ωB97X-D3(BJ) run on transition state of the gas-phase reaction Si(CH3)3(NHSi(CH3)3) + SiH3OH → Si(CH3)3(OSiH3) + Si(CH3)3(NH2), singlet path; second reactant: a molecular model of a lone silanol, in its smallest model; surface modeled: silica finished: length of the forming H–N bond = 1.07 angstrom, Mayer bond order of the forming H-N bond = 0.76
ωB97X-D3(BJ) run on transition state of the gas-phase protolysis Si(CH3)3(N(CH3)2) + N2H4 → Si(CH3)3(NHNH2) + HN(CH3)2, on the singlet surface finished: length of the forming H–N bond = 1.19 angstrom, Mayer bond order of the forming H-N bond = 0.56
ωB97X-D3(BJ) run on gas-phase addition reaction of WOF₄ with N₂H₄ giving W(NH₂NH)(OH)F₄ finished: H–N distance in the product (broken bond) = 2.14 angstrom, product Mayer bond order for the broken hydrogen–nitrogen bond = 0.00, length of the newly formed W–N bond in the product = 1.98 angstrom, Mayer bond order of the product's new tungsten–nitrogen bond = 1.19, length of the newly formed H–O bond in the product = 1.01 angstrom, Mayer bond order of the product's new hydrogen–oxygen bond = 0.83
ωB97X-D3(BJ) run on the transition state of the gas-phase reaction MoO2Br2 + cyclo[NHSiH2NHSiH2] → MoO(cyclo[NSiH2NHSiH2])(OH)Br2, singlet path; second reactant: a molecular model of a silazane ring of two Si; surface modeled: silicon nitride finished: bond-breaking H···N distance = 1.41 angstrom, MBO of the breaking H–N bond = 0.26, length of the forming Mo–N bond = 2.13 angstrom, Mayer bond order of the forming Mo-N bond = 0.71, length of the forming H–O bond = 1.12 angstrom, Mayer bond order of the forming H-O bond = 0.62
ωB97X-D3(BJ) run on reactant-complex minimum on the gas-phase potential energy surface for C₆H₅NH₂ + cyclo[OSiH₂OSiH₂OSiH₂OSiH₂] → C₆H₅NHSiH₂OSiH₂OSiH₂OSiH₂OH, singlet; second reactant: a molecular model of a siloxane ring of four Si; surface modeled: silica finished: r(H–N) of the scissile bond = 1.01 angstrom, hydrogen-nitrogen bond order from Mayer analysis for the bond that the reaction breaks = 0.96, r(Si–O) of the scissile bond = 1.63 angstrom, silicon-oxygen bond order from Mayer analysis for the bond that the reaction breaks = 1.12, H–O distance (bond formed in the reaction) = 3.26 angstrom, Mayer bond order of the H–O bond formed in the reaction = 0.00
ωB97X-D3(BJ) run on the reactant complex of the gas-phase reaction C6H5NH2 + Si(OH)3(Si(OH)3) → SiH(OH)3 + Si(OH)3(NHC6H5), singlet; second reactant: a molecular model of an oxygen vacancy, which is an Si-Si bond; surface modeled: silica finished: r(H–N) of the scissile bond = 1.01 angstrom, hydrogen-nitrogen bond order from Mayer analysis for the bond that the reaction breaks = 0.97, internuclear distance R(Si-Si) of the bond that undergoes scission = 2.33 angstrom, Mayer bond order of the breaking Si–Si bond = 0.89, H–Si distance (bond formed in the reaction) = 3.49 angstrom, Mayer bond order of the H–Si bond formed in the reaction = 0.00
ωB97X-D3(BJ) run on transition state of the gas-phase reaction RuO4 + SiH3NHSiH3 → RuO3(N(SiH3)2)(OH), singlet path; second reactant: a molecular model of an imide bridge; surface modeled: silicon nitride (remark: spin-contaminated) finished: bond-breaking H···N distance = 1.34 angstrom, MBO of the breaking H–N bond = 0.36, length of the forming Ru–N bond = 2.24 angstrom, Mayer bond order of the forming Ru-N bond = 0.57, length of the forming H–O bond = 1.16 angstrom, Mayer bond order of the forming H-O bond = 0.58
ωB97X-D3(BJ) run on reactant complex of the gas-phase reaction Hf(N(CH3)2)3Cp + Si(OH)(NH2)3 → Hf(OSi(NH2)3)(N(CH3)2)2Cp + HN(CH3)2, singlet; second reactant: a molecular model of a silanol on nitride; surface modeled: silicon nitride finished: H–N distance (bond formed in the reaction) = 1.85 angstrom, Mayer bond order of the H–N bond formed in the reaction = 0.07
ωB97X-D3(BJ) run on intermediate of the gas-phase reaction C6H5NH2 + SiCl(OSiH3)3 → HCl + Si(OSiH3)3(NHC6H5), singlet, whose only reacting bonds are the old H-N and the new Si-N; second reactant: a molecular model of a chloride; surface modeled: silica finished: r(H–N) of the scissile bond = 1.10 angstrom, hydrogen-nitrogen bond order from Mayer analysis for the bond that the reaction breaks = 0.69, r(Si–Cl) of the scissile bond = 3.30 angstrom, silicon-chlorine bond order from Mayer analysis for the bond that the reaction breaks = 0.14, H–Cl distance (bond formed in the reaction) = 1.80 angstrom, Mayer bond order of the H–Cl bond formed in the reaction = 0.38
ωB97X-D3(BJ) run on reactant complex of the gas-phase reaction Si(CH3)2(N(CH3)2)2 + cyclo[NHSiH2NHSiH2] → Si(CH3)2(N(CH3)2)(cyclo[NSiH2NHSiH2]) + HN(CH3)2, singlet; second reactant: a molecular model of a silazane ring of two Si; surface modeled: silicon nitride finished: H–N distance (bond formed in the reaction) = 2.35 angstrom, Mayer bond order of the H–N bond formed in the reaction = 0.00
ωB97X-D3(BJ) run on the transition state of the gas-phase reaction Ru(chd)(CO)2 + cyclo[NHSiH2NHSiH2] → RuH(cyclo[NSiH2NHSiH2])(chd)(CO)2, singlet path; second reactant: a molecular model of a silazane ring of two Si; surface modeled: silicon nitride; chd: 1,3-cyclohexadiene finished: bond-breaking H···N distance = 1.59 angstrom, MBO of the breaking H–N bond = 0.20, length of the forming Ru–H bond = 1.60 angstrom, Mayer bond order of the forming Ru-H bond = 0.64, length of the forming Ru–N bond = 2.12 angstrom, Mayer bond order of the forming Ru-N bond = 0.48
ωB97X-D3(BJ) run on transition state of the gas-phase reaction C6H5NH2 + Si(O)(OSiH3)2 → Si(OH)(OSiH3)2(NHC6H5), singlet path; second reactant: a molecular model of a silanone, which is an Si=O; surface modeled: silica finished: bond-breaking H···N distance = 1.24 angstrom, MBO of the breaking H–N bond = 0.49, length of the forming H–O bond = 1.38 angstrom, Mayer bond order of the forming H-O bond = 0.36, length of the forming Si–N bond = 1.87 angstrom, Mayer bond order of the forming Si-N bond = 0.80